Computed values

We ran BLYP on KLaTi2O6 (I-42m) (remark: doubtful) and found that its mh* (harmonic average over directions) is 1.369 m0.
When a two-dimensional crystal of WHfTe4 (biaxial in-plane strain ε = +0.5%) is calculated with HSEsol, the calculated bandgap is 0.0 eV.